Simulation summary

r2SCAN+rVV10 gives the reaction N-H* + HfCp(OMe)3 → N-Hf(C5H5)(OMe)2* + MeOH (HfCp(OMe)3 = (cyclopentadienyl)trimethoxohafnium) at a full inhibitor layer of acetic acid (bound by AcOH + NH2* → C2H3O2* + NH3; 4.3 per nm²) on a-Si3N4 with an areal density of 4.3 per nm² for NH2 and 4.3 per nm² for NH (1.16 nm² cell) (remark: not checked against measurements; its edge-sharing tetrahedra may be unusually reactive; one patch of a glass that a learned potential made; the slab has a lower form) an ETS − E(separated reactants) of 0.51 eV, a ΔE‡ (from the adsorbed state) of 1.34 eV, an ETS(inhibited) − ETS(uninhibited), each at its best site of 1.13 eV, an energy of the adsorbed products relative to the separated reactants of 0.43 eV and an E(separated products) − E(separated reactants) of 0.62 eV.

HSE06 ΔSCF gives an O atom (bonded to 1 Hf at 1.92 Å and 2 La at 2.28 to 2.33 Å; 0.9 Å into the amorphous HfO2 from the interface) in a stack of amorphous La2O3 on amorphous HfO2 (remark: atoms' shifts narrowly missed their lab check; one small model of the interface; includes this model's interface dipole) an oxygen 1s binding energy minus its average over the interior of the amorphous La2O3 layer of 0.72 eV.

CCSD(T)//ωB97M-V gives the gas-phase reaction Ir(C5Me5)(C2H4)2 + NH3 → Ir(NH2)(C2H4)2 + C5Me5H (remark: not checked against measurements; the saddle lies below the separated products; the barrier from the reactants' complex may be much higher) a single-step enthalpy barrier at 298 K from separated reactants of 200.1 kJ/mol.

transition-state theory on r2SCAN+rVV10 predicts that one He atom in low-k organosilicate glass (SiCOH) with a 2:3 CH3:Si ratio (Si27C18O45H54 supercell) (at one cell's bottleneck, centred 2.15 Å from the nearest atom of the undisturbed glass, closest contact He to H 2.47 Å) (remark: not checked against measurements; the glass is a bond-switching model; the gas only turns or shifts at the saddle; a lower path may be missing; uncertain by an order of magnitude or more; a real film may be far more permeable) has a common logarithm of that cell's permeation coefficient in mol/(m s Pa) for a dilute gas at 25 °C of -13.3, a common logarithm of that cell's permeation coefficient in mol/(m s Pa) for a dilute gas at 200 °C of -12.8 and a common logarithm of that cell's permeation coefficient in mol/(m s Pa) for a dilute gas at 400 °C of -12.5.